Computed values

Calculations on F on a 3-fold site in a 2 nm HfO2 film over a 1.1 nm SiO2 interfacial layer with a +0.2 V dipole layer with HSE06 trap levels in a multiphonon trap-assisted tunnelling and Tsu-Esaki device model yield a log₁₀[Jg/(A/cm²)] of -2.48.